DFT results

- magnesium monosulfide (MgS) [P6$_3$/mmc]: HSE06 E$_f$ -1.58 eV atom⁻¹ [observed: MgS (Fm-3m): formation enthalpy = -346 kJ/mol (298.15 K)]
- Pb$_3$HfO$_8$ [P2/c]: r²SCAN E$_f$ -1.66 eV atom⁻¹
- Zr$_5$Cd$_2$PbB$_8$ [P3m1]: r²SCAN E$_f$ -0.76 eV atom⁻¹
- CaPb2WO6 [P21/c]: r2SCAN+rVV10 E$_f$ -2.22 eV atom⁻¹
- Na$_6$O(SO$_4$)$_2$ [Fm-3m]: r²SCAN E$_f$ -1.87 eV atom⁻¹
- Ba$_3$Ti$_3$O$_6$(BO$_3$)$_2$ [P-62m]: HSE06 E$_f$ -3.07 eV atom⁻¹
- Hf10AuC8S3 [C2/m]: r²SCAN E$_f$ -1.16 eV atom⁻¹
- Zr$_8$Si$_9$Te$_8$ [P-4m2]: r2SCAN+rVV10 E$_f$ -0.77 eV atom⁻¹
- MgVO$_2$ [Fd-3m]: HSE06 E$_f$ -2.64 eV atom⁻¹
- Ag$_8$ReSb$_7$Te$_{16}$ [R-3m]: LDA E$_f$ 0.00 eV atom⁻¹
- Pb$_2$CdS$_3$ [C2/m]: r2SCAN+rVV10 E$_f$ -0.68 eV atom⁻¹
- RaSr$_2$(O$_2$)$_3$ [C2/c]: r²SCAN E$_f$ -2.03 eV atom⁻¹
- BiCdSbO$_6$ [P312]: HSE06 E$_f$ -1.07 eV atom⁻¹
- Hf$_3$C [R-3m]: r²SCAN E$_f$ -0.51 eV atom⁻¹
- MgBeSiC2 [P3m1]: r²SCAN E$_f$ -0.15 eV atom⁻¹
- KB$_5$C [P4mm]: r2SCAN+rVV10 E$_f$ -0.20 eV atom⁻¹